cubic CoIrY2 [Fm-3m, cubic] by r2SCAN -> plasma energy ħω_p 3.53 eV, rms band velocity at the Fermi level 5.38 ×10⁵ m/s, figure of merit ρ_0λ 22.2 ×10⁻¹⁶ Ω m²
hexagonal B2Ru3U [P6/mmm, hexagonal] by r2SCAN -> plasma energy ħω_p 3.32 eV, rms band velocity at the Fermi level 3.11 ×10⁵ m/s, figure of merit ρ_0λ 16.6 ×10⁻¹⁶ Ω m², min. plasma freq. 2.94 eV, highest plasma frequency ω_p in any direction 3.97 eV, electrical resistivity times electron mean free path (ρ·λ) for transport along the best axis 12.4 ×10⁻¹⁶ Ω m²